{"formula": "orthorhombic V2CrGe6", "sg": "C222", "xc": "DFT (r2SCAN)", "V magnetic moment [Bohr magnetons]": -0.08, "Cr magnetic moment [Bohr magnetons]": 2.47}
{"formula": "cubic GdPt4In", "sg": "F-43m", "xc": "DFT (r2SCAN)", "Gd magnetic moment [Bohr magnetons]": 7.04}
{"formula": "monoclinic SrAg2CrF8", "sg": "P2/m", "xc": "r²SCAN+U", "Ag magnetic moment [Bohr magnetons]": -0.30, "Cr magnetic moment [Bohr magnetons]": 2.35}
{"formula": "orthorhombic CePuI4", "sg": "Imma", "xc": "r²SCAN+U", "Ce magnetic moment [Bohr magnetons]": 1.50, "Pu magnetic moment [Bohr magnetons]": 5.63}
{"formula": "monoclinic NaTl2WF6", "sg": "C2/m", "xc": "r²SCAN+U", "W magnetic moment [Bohr magnetons]": 1.50}
{"formula": "monoclinic Ce2W3O12", "sg": "C2/c", "xc": "r²SCAN+U", "Ce magnetic moment [Bohr magnetons]": 0.94}
{"formula": "cubic HfVCo4", "sg": "F-43m", "xc": "DFT (r2SCAN)", "Hf magnetic moment [Bohr magnetons]": -0.14, "V magnetic moment [Bohr magnetons]": 1.61, "Co magnetic moment [Bohr magnetons]": 1.53}
{"formula": "Tl2AgCuBr5", "sg": "Cmc21", "xc": "r²SCAN+U+rVV10", "Ag magnetic moment [Bohr magnetons]": 0.03, "Cu magnetic moment [Bohr magnetons]": 0.18}
{"formula": "monoclinic Ga2PaCl8", "sg": "C2/m", "xc": "r²SCAN+rVV10", "Pa magnetic moment [Bohr magnetons]": 0.91}
{"formula": "monoclinic K3Bi2MnSe6", "sg": "C2/m", "xc": "r²SCAN+rVV10", "Mn magnetic moment [Bohr magnetons]": 3.96}
{"formula": "monoclinic Ca2MnAl2Si3O13", "sg": "P2_1/m", "xc": "r²SCAN+U", "Mn magnetic moment [Bohr magnetons]": 2.59}
{"formula": "MnP-type cobalt monophosphide", "xc": "DFT (r2SCAN)", "Co magnetic moment [Bohr magnetons]": 0.31}
{"formula": "Mg(VO)2(PO4)2·4H2O", "sg": "I4/m", "xc": "r²SCAN+U", "V magnetic moment [Bohr magnetons]": 0.71}
{"formula": "monoclinic Tl3NpBr6", "sg": "P2_1/c", "xc": "r²SCAN+U", "Np magnetic moment [Bohr magnetons]": 3.77}
{"formula": "tetragonal Fe6GaSi", "sg": "P4/mmm", "xc": "DFT (r2SCAN)", "Ga magnetic moment [Bohr magnetons]": -0.16, "Si magnetic moment [Bohr magnetons]": -0.18}
{"formula": "monoclinic EuMnOTe2", "sg": "C2/m", "xc": "DFT (r2SCAN)", "Eu magnetic moment [Bohr magnetons]": 6.45, "O magnetic moment [Bohr magnetons]": -0.04}